We ran HSE06 hybrid DFT on Al3 As4 Ga2 N1 [R3m] and found that its theoretical lowest direct band-gap energy E_dir is 0.266 eV. When Au1 Sr4 Zn3 [Pmm2] (-3% biaxial strain in the (001) plane) is calculated with AM05, the density of electronic states g(E) within roughly 0.2 eV on either side of the Fermi level is 0.742 states/eV per atom. We ran DFT (PBEsol) on As2 Br1 Cl1 Sr4 [P-1] and found that its direction-averaged hole mass mh (harmonic mean) is 0.266 m₀ and its ΔE relative to the P2/m ordered structure (46% unlike pairs) is 28.18 meV atom⁻¹. We ran HSE06 hybrid DFT on Ba1 Cu2 S4 Ti1 [I222] (at 3 GPa) and found that its theoretical lowest direct band-gap energy E_dir is 1.453 eV and its direction-averaged hole mass mh (harmonic mean) is 0.430 m₀. When S1 Se6 Te1 Ti4 [P1] is calculated with HSE06+D3(BJ), the theoretical band-gap energy is 0.00 eV. We ran DFT (PBEsol) on Ir3 Mn4 Pt1 Rh4 Si4 [P-43m] and found that its theoretical density is 11.95 g/cm^3, its nearest-neighbor distance averaged over all atoms is 2.565 Å, its a-axis lattice constant is 5.950 Å and its mean distance d_avg of the 8 nearest atoms from the Pt site is 2.587 Å. We ran vdW-DF on Ga1 In7 S4 Se4 [P3m1] (+1.5% uniaxial strain along [0001]) and found that its theoretical band-gap energy is 0.85 eV. We ran PBEsol+DMFT on Cu3 Mn1 Zn4 [P4/mmm] and found that its largest screened d-shell local moment in the paramagnetic phase is 2.623 μ_B and its highest instantaneous on-site magnetic moment of the d electrons is 2.979 μ_B. We ran DFT (PBEsol) on In3Al2P4As [R3m] and found that its direction-averaged hole mass mh (harmonic mean) is 0.194 m₀. We ran rev-vdW-DF2 on S2 Sn1 [R-3m] (+1.5% biaxial strain in the (10-10) plane, other dimensions held) (remark: doubtful) and found that its direction-averaged hole mass mh (harmonic mean) is 1.116 m₀. When Al4 N5 Sc1 [Immm] (-3.6% biaxial strain in the (001) plane) is calculated with DFT (PBEsol) (remark: doubtful: two programs disagree under PBEsol), the E_strain is 46.91 meV atom⁻¹. We ran MACE-MPA-0 (machine-learned potential) on PdCu2Al3 [P4/mmm] (+0.8% biaxial strain in the (001) plane) and found that its E_strain is 0.583 meV atom⁻¹ and its half-trace of the in-plane stress tensor (compression negative) is 0.875 GPa.